Calculations on 6H-Ba3Cr2MoO9 with r2SCAN, quasi-harmonic to first order yield a r²SCAN orientation-averaged coefficient of linear thermal expansion at 300 K of 9.8 ppm/K, a linear thermal expansivity α averaged from 300 K to 1000 K using the r2SCAN meta-GGA of 11.0 ppm/K, a mode-averaged Grüneisen parameter at 300 K calculated with the r²SCAN functional of 1.60 and a r2SCAN thermal pressure coefficient at 300 K of 4.01 MPa/K.
Calculations on Sr2PbO4 (Pbam) with r2SCAN, quasi-harmonic to first order yield a r²SCAN orientation-averaged coefficient of linear thermal expansion at 300 K of 11.3 ppm/K, a linear thermal expansivity α averaged from 300 K to 1000 K using the r2SCAN meta-GGA of 12.5 ppm/K, a mode-averaged Grüneisen parameter at 300 K calculated with the r²SCAN functional of 1.52 and a r2SCAN thermal pressure coefficient at 300 K of 3.44 MPa/K.
With r2SCAN, quasi-harmonic to first order, we obtain for AgZn2AlS4 (I-42m) a r²SCAN orientation-averaged coefficient of linear thermal expansion at 300 K of 6.9 ppm/K, a linear thermal expansivity α averaged from 300 K to 1000 K using the r2SCAN meta-GGA of 7.8 ppm/K, a mode-averaged Grüneisen parameter at 300 K calculated with the r²SCAN functional of 0.85 and a r2SCAN thermal pressure coefficient at 300 K of 1.53 MPa/K.
Calculations on MgBeSi2As4 (I-4) with r2SCAN, quasi-harmonic to first order yield a r²SCAN orientation-averaged coefficient of linear thermal expansion at 300 K of 5.6 ppm/K, a linear thermal expansivity α averaged from 300 K to 1000 K using the r2SCAN meta-GGA of 6.7 ppm/K, a mode-averaged Grüneisen parameter at 300 K calculated with the r²SCAN functional of 0.72, a r2SCAN thermal pressure coefficient at 300 K of 1.21 MPa/K, an axial thermal expansivity along a at T = 300 K from r²SCAN of 6.5 ppm/K and a coefficient of thermal expansion α_b in the b direction at 300 K calculated with r2SCAN of 6.5 ppm/K.